Calculated properties

* gaseous Al(acac)(CH3)2, 10 Pa in 100 Pa of N2, acac: acetylacetonate: unimolecular rate theory on CCSD(T)//PBE0-D3(BJ) (remark: the same calculation in ωB97M-V missed its lab check on main-group rates) common logarithm of the total one-step unimolecular decomposition rate constant, in s⁻¹, at 100 °C -19.3, common logarithm of the total one-step unimolecular decomposition rate constant, in s⁻¹, at 200 °C -12.6, common logarithm of the total one-step unimolecular decomposition rate constant, in s⁻¹, at 300 °C -8.1, common logarithm of the total one-step unimolecular decomposition rate constant, in s⁻¹, at 400 °C -5.0, T(k_tot = 0.01 s⁻¹) for one-step unimolecular decomposition 525 °C
* gaseous CH3N(CH3)CHO, partial pressure 10 Pa in 100 Pa of N2: unimolecular rate theory on r2SCAN-D4//PBE0-D3(BJ) (remark: the same calculation in ωB97M-V missed its lab check on main-group rates; faster routes may be missing) common logarithm of the total one-step unimolecular decomposition rate constant, in s⁻¹, at 100 °C -31.8, common logarithm of the total one-step unimolecular decomposition rate constant, in s⁻¹, at 200 °C -22.1, common logarithm of the total one-step unimolecular decomposition rate constant, in s⁻¹, at 300 °C -15.7, common logarithm of the total one-step unimolecular decomposition rate constant, in s⁻¹, at 400 °C -11.1, T(k_tot = 0.01 s⁻¹) for one-step unimolecular decomposition 725 °C
* gaseous Al(CH3CH(CH2)CH3)I2, 10 Pa in 100 Pa of N2: unimolecular rate theory on ωB97M(2)//PBE0-D3(BJ) (remark: the same calculation in ωB97M-V missed its lab check on main-group rates) common logarithm of the total one-step unimolecular decomposition rate constant, in s⁻¹, at 100 °C -4.2, common logarithm of the total one-step unimolecular decomposition rate constant, in s⁻¹, at 200 °C -0.6, common logarithm of the total one-step unimolecular decomposition rate constant, in s⁻¹, at 300 °C 1.7, common logarithm of the total one-step unimolecular decomposition rate constant, in s⁻¹, at 400 °C 3.3, T(k_tot = 0.01 s⁻¹) for one-step unimolecular decomposition 155 °C
* gaseous Zn(C2H5)(dmap), 10 Pa in 100 Pa of N2, dmap: 1-dimethylamino-2-propoxide: unimolecular rate theory on r2SCAN-D4//PBE0-D3(BJ) (remark: the same calculation in ωB97M-V missed its lab check on main-group rates) common logarithm of the total one-step unimolecular decomposition rate constant, in s⁻¹, at 100 °C -5.2, common logarithm of the total one-step unimolecular decomposition rate constant, in s⁻¹, at 200 °C -1.2, common logarithm of the total one-step unimolecular decomposition rate constant, in s⁻¹, at 300 °C 1.3, common logarithm of the total one-step unimolecular decomposition rate constant, in s⁻¹, at 400 °C 3.2, T(k_tot = 0.01 s⁻¹) for one-step unimolecular decomposition 175 °C
* gaseous Al(CH3CH(CH2)CH3)2(iPr-amd), 10 Pa in 100 Pa of N2, iPr-amd: N,N'-diisopropylacetamidinate: unimolecular rate theory on ωB97M(2)//PBE0-D3(BJ) (remark: the same calculation in ωB97M-V missed its lab check on main-group rates) common logarithm of the total one-step unimolecular decomposition rate constant, in s⁻¹, at 100 °C -14.4, common logarithm of the total one-step unimolecular decomposition rate constant, in s⁻¹, at 200 °C -8.6, common logarithm of the total one-step unimolecular decomposition rate constant, in s⁻¹, at 300 °C -4.8, common logarithm of the total one-step unimolecular decomposition rate constant, in s⁻¹, at 400 °C -2.1, T(k_tot = 0.01 s⁻¹) for one-step unimolecular decomposition 405 °C
* gaseous OCHNCO, 10 Pa in 100 Pa of N2: unimolecular rate theory on r2SCAN-D4//PBE0-D3(BJ) (remark: the same calculation in ωB97M-V missed its lab check on main-group rates; faster routes may be missing) common logarithm of the total one-step unimolecular decomposition rate constant, in s⁻¹, at 100 °C -17.0, common logarithm of the total one-step unimolecular decomposition rate constant, in s⁻¹, at 200 °C -10.5, common logarithm of the total one-step unimolecular decomposition rate constant, in s⁻¹, at 300 °C -6.4, common logarithm of the total one-step unimolecular decomposition rate constant, in s⁻¹, at 400 °C -3.6, T(k_tot = 0.01 s⁻¹) for one-step unimolecular decomposition 475 °C
* gaseous cyclo[C(CH3)CH2CH2CH2CH2CH], 10 Pa in 100 Pa of N2: unimolecular rate theory on r2SCAN-D4//PBE0-D3(BJ) (remark: the same calculation in ωB97M-V missed its lab check on main-group rates; faster routes may be missing) common logarithm of the total one-step unimolecular decomposition rate constant, in s⁻¹, at 100 °C -20.1, common logarithm of the total one-step unimolecular decomposition rate constant, in s⁻¹, at 200 °C -13.1, common logarithm of the total one-step unimolecular decomposition rate constant, in s⁻¹, at 300 °C -8.5, common logarithm of the total one-step unimolecular decomposition rate constant, in s⁻¹, at 400 °C -5.2, T(k_tot = 0.01 s⁻¹) for one-step unimolecular decomposition 540 °C
* gaseous SiI3OCH(CH3)2, partial pressure 10 Pa in 100 Pa of N2: unimolecular rate theory on PBE0-D3(BJ) (remark: the same calculation in ωB97M-V missed its lab check on main-group rates) common logarithm of the total one-step unimolecular decomposition rate constant, in s⁻¹, at 100 °C -15.8, common logarithm of the total one-step unimolecular decomposition rate constant, in s⁻¹, at 200 °C -9.5, common logarithm of the total one-step unimolecular decomposition rate constant, in s⁻¹, at 300 °C -5.4, common logarithm of the total one-step unimolecular decomposition rate constant, in s⁻¹, at 400 °C -2.4, T(k_tot = 0.01 s⁻¹) for one-step unimolecular decomposition 420 °C
* gaseous Al(C2H5)2Cl, 10 Pa in 100 Pa of N2: unimolecular rate theory on CCSD(T)//PBE0-D3(BJ) (remark: the same calculation in ωB97M-V missed its lab check on main-group rates) common logarithm of the total one-step unimolecular decomposition rate constant, in s⁻¹, at 100 °C -7.6, common logarithm of the total one-step unimolecular decomposition rate constant, in s⁻¹, at 200 °C -3.2, common logarithm of the total one-step unimolecular decomposition rate constant, in s⁻¹, at 300 °C -0.4, common logarithm of the total one-step unimolecular decomposition rate constant, in s⁻¹, at 400 °C 1.7, T(k_tot = 0.01 s⁻¹) for one-step unimolecular decomposition 240 °C
* gaseous AlH2F, 10 Pa in 100 Pa of N2: unimolecular rate theory on ωB97M-V//PBE0-D3(BJ) (remark: this method missed its lab check on main-group rates) common logarithm of the total one-step unimolecular decomposition rate constant, in s⁻¹, at 100 °C -34.0, common logarithm of the total one-step unimolecular decomposition rate constant, in s⁻¹, at 200 °C -24.4, common logarithm of the total one-step unimolecular decomposition rate constant, in s⁻¹, at 300 °C -18.1, common logarithm of the total one-step unimolecular decomposition rate constant, in s⁻¹, at 400 °C -13.8
* gaseous AlH2Cl, partial pressure 10 Pa in 100 Pa of N2: unimolecular rate theory on ωB97M(2)//PBE0-D3(BJ) (remark: the same calculation in ωB97M-V missed its lab check on main-group rates) common logarithm of the total one-step unimolecular decomposition rate constant, in s⁻¹, at 100 °C -31.1, common logarithm of the total one-step unimolecular decomposition rate constant, in s⁻¹, at 200 °C -22.1, common logarithm of the total one-step unimolecular decomposition rate constant, in s⁻¹, at 300 °C -16.3, common logarithm of the total one-step unimolecular decomposition rate constant, in s⁻¹, at 400 °C -12.3
* gaseous SiH3OCH3, 10 Pa in 100 Pa of N2: unimolecular rate theory on ωB97M-V//PBE0-D3(BJ) (remark: this method missed its lab check on main-group rates) common logarithm of the total one-step unimolecular decomposition rate constant, in s⁻¹, at 100 °C -23.9, common logarithm of the total one-step unimolecular decomposition rate constant, in s⁻¹, at 200 °C -15.9, common logarithm of the total one-step unimolecular decomposition rate constant, in s⁻¹, at 300 °C -10.8, common logarithm of the total one-step unimolecular decomposition rate constant, in s⁻¹, at 400 °C -7.1, T(k_tot = 0.01 s⁻¹) for one-step unimolecular decomposition 615 °C
* gaseous Al(CH3CH(CH2)CH3)2Cl, partial pressure 10 Pa in 100 Pa of N2: unimolecular rate theory on r2SCAN-D4//PBE0-D3(BJ) (remark: the same calculation in ωB97M-V missed its lab check on main-group rates) common logarithm of the total one-step unimolecular decomposition rate constant, in s⁻¹, at 100 °C -0.6, common logarithm of the total one-step unimolecular decomposition rate constant, in s⁻¹, at 200 °C 2.3, common logarithm of the total one-step unimolecular decomposition rate constant, in s⁻¹, at 300 °C 4.2, common logarithm of the total one-step unimolecular decomposition rate constant, in s⁻¹, at 400 °C 5.5, T(k_tot = 0.01 s⁻¹) for one-step unimolecular decomposition 65 °C
* gaseous SiH3CH3, partial pressure 10 Pa in 100 Pa of N2: unimolecular rate theory on r2SCAN-D4//PBE0-D3(BJ) (remark: the same calculation in ωB97M-V missed its lab check on main-group rates) common logarithm of the total one-step unimolecular decomposition rate constant, in s⁻¹, at 100 °C -19.8, common logarithm of the total one-step unimolecular decomposition rate constant, in s⁻¹, at 200 °C -12.6, common logarithm of the total one-step unimolecular decomposition rate constant, in s⁻¹, at 300 °C -7.9, common logarithm of the total one-step unimolecular decomposition rate constant, in s⁻¹, at 400 °C -4.6, T(k_tot = 0.01 s⁻¹) for one-step unimolecular decomposition 510 °C
* gaseous Al(C2H5)2(CH3), partial pressure 10 Pa in 100 Pa of N2: unimolecular rate theory on ωB97M-V//PBE0-D3(BJ) (remark: this method missed its lab check on main-group rates) common logarithm of the total one-step unimolecular decomposition rate constant, in s⁻¹, at 100 °C -5.9, common logarithm of the total one-step unimolecular decomposition rate constant, in s⁻¹, at 200 °C -1.9, common logarithm of the total one-step unimolecular decomposition rate constant, in s⁻¹, at 300 °C 0.6, common logarithm of the total one-step unimolecular decomposition rate constant, in s⁻¹, at 400 °C 2.5, T(k_tot = 0.01 s⁻¹) for one-step unimolecular decomposition 200 °C
* gaseous AlH2I, partial pressure 10 Pa in 100 Pa of N2: unimolecular rate theory on CCSD(T)//PBE0-D3(BJ) (remark: the same calculation in ωB97M-V missed its lab check on main-group rates) common logarithm of the total one-step unimolecular decomposition rate constant, in s⁻¹, at 100 °C -24.0, common logarithm of the total one-step unimolecular decomposition rate constant, in s⁻¹, at 200 °C -16.6, common logarithm of the total one-step unimolecular decomposition rate constant, in s⁻¹, at 300 °C -11.8, common logarithm of the total one-step unimolecular decomposition rate constant, in s⁻¹, at 400 °C -8.5, T(k_tot = 0.01 s⁻¹) for one-step unimolecular decomposition 760 °C
* gaseous Al(N(CH3)2)2(iPr-amd), 10 Pa in 100 Pa of N2, iPr-amd: N,N'-diisopropylacetamidinate: unimolecular rate theory on CCSD(T)//PBE0-D3(BJ) (remark: the same calculation in ωB97M-V missed its lab check on main-group rates) common logarithm of the total one-step unimolecular decomposition rate constant, in s⁻¹, at 100 °C -13.6, common logarithm of the total one-step unimolecular decomposition rate constant, in s⁻¹, at 200 °C -7.7, common logarithm of the total one-step unimolecular decomposition rate constant, in s⁻¹, at 300 °C -4.3, common logarithm of the total one-step unimolecular decomposition rate constant, in s⁻¹, at 400 °C -1.8, T(k_tot = 0.01 s⁻¹) for one-step unimolecular decomposition 390 °C
* gaseous SiHBr3, partial pressure 10 Pa in 100 Pa of N2: unimolecular rate theory on PBE0-D3(BJ) (remark: the same calculation in ωB97M-V missed its lab check on main-group rates) common logarithm of the total one-step unimolecular decomposition rate constant, in s⁻¹, at 100 °C -19.8, common logarithm of the total one-step unimolecular decomposition rate constant, in s⁻¹, at 200 °C -12.7, common logarithm of the total one-step unimolecular decomposition rate constant, in s⁻¹, at 300 °C -8.2, common logarithm of the total one-step unimolecular decomposition rate constant, in s⁻¹, at 400 °C -5.1, T(k_tot = 0.01 s⁻¹) for one-step unimolecular decomposition 550 °C
* gaseous Al(C2H5)2Cp, partial pressure 10 Pa in 100 Pa of N2: unimolecular rate theory on ωB97M-V//PBE0-D3(BJ) (remark: this method missed its lab check on main-group rates) common logarithm of the total one-step unimolecular decomposition rate constant, in s⁻¹, at 100 °C -10.4, common logarithm of the total one-step unimolecular decomposition rate constant, in s⁻¹, at 200 °C -5.5, common logarithm of the total one-step unimolecular decomposition rate constant, in s⁻¹, at 300 °C -2.2, common logarithm of the total one-step unimolecular decomposition rate constant, in s⁻¹, at 400 °C 0.0, T(k_tot = 0.01 s⁻¹) for one-step unimolecular decomposition 310 °C
* gaseous Al(C2H5)2I, partial pressure 10 Pa in 100 Pa of N2: unimolecular rate theory on ωB97M(2)//PBE0-D3(BJ) (remark: the same calculation in ωB97M-V missed its lab check on main-group rates) common logarithm of the total one-step unimolecular decomposition rate constant, in s⁻¹, at 100 °C -7.6, common logarithm of the total one-step unimolecular decomposition rate constant, in s⁻¹, at 200 °C -3.2, common logarithm of the total one-step unimolecular decomposition rate constant, in s⁻¹, at 300 °C -0.3, common logarithm of the total one-step unimolecular decomposition rate constant, in s⁻¹, at 400 °C 1.7, T(k_tot = 0.01 s⁻¹) for one-step unimolecular decomposition 235 °C